Calculated properties

According to r2SCAN meta-GGA, S-substituted polar orthorhombic HfO2 (Pca2_1) with S on 3.12% of the anion sites (fully relaxed Hf32O62S2 supercell) (remark: not checked against measurements) has an a of 5.277 Å, a lattice constant b of 5.068 Å and a cell length c of 5.075 Å.
According to r2SCAN+rVV10, the reaction N2H4 → NHNH2* + H* (dissociative adsorption) on clean GaAs(110) (lateral cell area of 1.35 nm²) has a ΔZPE‡ (transition state minus adsorbed state) of -0.19 eV, a ΔE_ZPE of the TS with respect to the separated reactants of -0.10 eV, a zero-point vibrational energy (ZPVE) correction to the adsorption energy of the reactant before it reacts of 0.09 eV and a difference in zero-point energy between the product and the separated reactants (product minus reactants) of -0.05 eV.